Simulation summary

intermetallic MgScTa (I4mm) by LDA+SOC → volume 19.6 Å^3/atom
cadmium magnesium oxide CdMgO2 (P63/mmc) by SCAN+rVV10 → volume 15.6 Å^3/atom
LaGa6Al (P4/mmm) by PBEsol → volume 19.6 Å^3/atom
Si3C (Pmn21), -1.5% biaxial strain in the (100) plane by r2SCAN → volume 14.4 Å^3/atom
Ca2Zn3CdSe4Te2 (P1) by PBEsol → volume 26.0 Å^3/atom
GePTe3 (R-3) by r2SCAN+D3(BJ) (remark: doubtful: it relaxed to a cell whose proportions differ from the given one's by over 8%) → volume 31.9 Å^3/atom
Zn2CdSe2Te (Cmc21) by r2SCAN+D4 → volume 26.1 Å^3/atom
SrPtGe3 (I4mm) by r2SCAN-L → volume 21.0 Å^3/atom
Sc6GaN7 (Immm) by PBEsol → volume 10.9 Å^3/atom
ScB4N5 (I-4m2) by HSE06 → volume 7.1 Å^3/atom
Cu2SnS2Se (Imm2) by PET-OMAD-S (machine-learned potential) → volume 20.5 Å^3/atom
intermetallic Zr2VFe3 (R-3m) by LDA (remark: doubtful: it relaxed to a cell whose proportions differ from the given one's by over 8%) → volume 13.5 Å^3/atom